Computed values

At the DFT-PBEsol level, Sc₄Pt₃Zn [P4/mmm] shows a density of states within about 0.2 eV of the Fermi level of 0.576 states/eV per atom.